compound; space group; method; result
orthorhombic Sr2WO5; Pnma; r2SCAN with spin–orbit coupling; "valence spin splitting 0.00 meV; valence spin splitting coefficient α 0.00 eV Å; conduction spin splitting 0.00 meV; conduction spin splitting coefficient α 0.00 eV Å"
monoclinic Sr2ZrTaO6; C2/m; r²SCAN; "quadrupole coupling size (Zr) 4.66 MHz; highest NQR line (Zr) 1.33 MHz; field gradient Vzz (Ta) -1.72 ×10²¹ V/m²; field gradient's asymmetry (Ta) 0.61; quadrupole coupling size (Ta) 132 MHz; highest NQR line (Ta) 27.2 MHz"
orthorhombic Na2TiVO5; Cmc21; r2SCAN+U; mean electron effective mass 7.00 electron masses
As3Se4; C2/m; r2SCAN+rVV10; "absorption of a small sphere in water (400 to 700 nm) 6.5 μm²/μm³; absorption of a small sphere in water (700 to 1350 nm) 2.3 μm²/μm³"
rhombohedral AuSn2Bi; R3m; r2SCAN+rVV10; "interband ε2 (0.5 eV) 107; interband ε2 (0.75 eV) 84; interband ε2 (1 eV) 53; interband ε2 (1.25 eV) 43; interband ε2 (1.5 eV) 28; interband ε2 (2 eV) 17"
trigonal Bi3Mn4O12(NO3); P312; r2SCAN+U+rVV10; "calculated least direct gap 1.58 eV; calculated band gap with spin-orbit coupling 1.46 eV"
rhombohedral Na4YSc3Se8; R-3m; r²SCAN; "electron density of states mass 1.5 m_e; effective density of conduction states at 300 K 4.7e+19 per cm³; distance to the next conduction band 0.00 eV; hole mass 0.65 m_e; hole density of states mass 1.4 m_e; effective density of valence states at 300 K 4.3e+19 per cm³"
SrPt2SnBi; P21/m; r2SCAN+rVV10; "width of hyperbolic range 0.00 eV; mean interband ε2 from 800 to 2500 nm 37"